Computed values

Crystal  Case  Method  Remark  Result
decomposition of surface-bound NHN to surface-bound N₂ and hydrogen adatom on W(110)  -  harmonic transition-state theory on rev-vdW-DF2  this method missed its lab check on barriers  log₁₀ of the forward rate constant k_f (s⁻¹) at 200 °C 2.4; log₁₀ of the forward rate constant k_f (s⁻¹) at 300 °C 4.3; log₁₀ of the forward rate constant k_f (s⁻¹) at 400 °C 5.7; log10(k_rev/s⁻¹) at 300 °C, per site at unit coverages -0.4
surface reaction RhCl₂_ads → RhCl_ads + Cl_ads on Rh(111) with 9.9 × 10¹⁴ cm⁻² of preadsorbed O  1.01 nm² cell  harmonic transition-state theory on rev-vdW-DF2  this method missed its lab check on clean surfaces' barriers; the layer rearranges into a higher form than its reference, and a lower one may exist; the barrier may be too high, as the path starts above the reactants' lowest state; the search may have missed a lower arrangement of the layer; no saddle, and the path may rise further  log₁₀ of the forward rate constant k_f (s⁻¹) at 200 °C 7.6; log₁₀ of the forward rate constant k_f (s⁻¹) at 300 °C 8.6; log₁₀ of the forward rate constant k_f (s⁻¹) at 400 °C 9.3; log10(k_rev/s⁻¹) at 300 °C, per site at unit coverages 12.8
cyclo[C(CH₂CH₃)(SiCl)CHCHCHCH](a) → cyclo[C(CH₂CH₃)(Si)CHCHCHCH](a) + Cl(a) step on a CoSi₂(111) slab with Si termination  -  harmonic transition-state theory on RPBE//rev-vdW-DF2  the saddle has no imaginary mode on a rigid slab; a lower path, on which other bonds change too, may exist; the barrier may be too low, as DFT didn't follow the whole path  log₁₀ of the forward rate constant k_f (s⁻¹) at 200 °C 2.6; log₁₀ of the forward rate constant k_f (s⁻¹) at 300 °C 4.4; log₁₀ of the forward rate constant k_f (s⁻¹) at 400 °C 5.6; log10(k_rev/s⁻¹) at 300 °C, per site at unit coverages -1.4
the reaction CHCCHCCH* → CHCCH* + CHC* on Al-terminated RuAl(100)  -  harmonic transition-state theory on RPBE//rev-vdW-DF2  no saddle was found on the path  log₁₀ of the forward rate constant k_f (s⁻¹) at 200 °C -4.6; log₁₀ of the forward rate constant k_f (s⁻¹) at 300 °C -1.3; log₁₀ of the forward rate constant k_f (s⁻¹) at 400 °C 1.0; log10(k_rev/s⁻¹) at 300 °C, per site at unit coverages 2.9
surface reaction Al(CH₃)₃(ads) + MoO₂Br₂(ads) → Al(CH₃)₃Br(ads) + MoO₂Br(ads) on Mo(111)  -  harmonic transition-state theory on optB88-vdW//rev-vdW-DF2  the same calculation in rev-vdW-DF2 missed its lab check on barriers; close to its periodic image, so may depend on the cell's size; a much lower path may exist; only an estimate, as no saddle converged; further bonds break past the saddle  common logarithm of the rate constant of the forward reaction in s⁻¹ per site, at 200 °C and unit coverages -13.3; common logarithm of the rate constant of the forward reaction in s⁻¹ per site, at 300 °C and unit coverages -8.7; common logarithm of the rate constant of the forward reaction in s⁻¹ per site, at 400 °C and unit coverages -5.5; log10(k_rev/s⁻¹) at 300 °C, per site at unit coverages 0.7
decomposition of adsorbed cyclo[C(CH₂CH₃)(SiCl₂)CHCHCHCH] to surface-bound ethylcyclopentadienyl and SiCl₂ on the ruthenium/silicon-terminated (110) face of CsCl-structured RuSi  -  harmonic transition-state theory on RPBE//rev-vdW-DF2  -  log₁₀ of the forward rate constant k_f (s⁻¹) at 200 °C 5.2; log₁₀ of the forward rate constant k_f (s⁻¹) at 300 °C 6.7; log₁₀ of the forward rate constant k_f (s⁻¹) at 400 °C 7.9; log10(k_rev/s⁻¹) at 300 °C, per site at unit coverages 4.3
reaction RhCl(CO)2* + Si* → Rh(CO)2* + SiCl* on Si-terminated MnP-type RhSi(011) (axes b < a < c)  -  harmonic transition-state theory on optB88-vdW//rev-vdW-DF2  the same calculation in rev-vdW-DF2 missed its lab check on barriers  common logarithm of the rate constant of the forward reaction in s⁻¹ per site, at 200 °C and unit coverages 6.0; common logarithm of the rate constant of the forward reaction in s⁻¹ per site, at 300 °C and unit coverages 7.4; common logarithm of the rate constant of the forward reaction in s⁻¹ per site, at 400 °C and unit coverages 8.4; log10(k_rev/s⁻¹) at 300 °C, per site at unit coverages 3.5
SiBr₂I₂(a) → SiBr₂I(a) + I(a) on the Si-terminated (112) face of the tetragonal polymorph of MoSi₂  -  harmonic transition-state theory on rev-vdW-DF2  this method missed its lab check on barriers; an adsorbate has partly split  log₁₀ of the forward rate constant k_f (s⁻¹) at 200 °C 6.5; log₁₀ of the forward rate constant k_f (s⁻¹) at 300 °C 7.5; log₁₀ of the forward rate constant k_f (s⁻¹) at 400 °C 8.2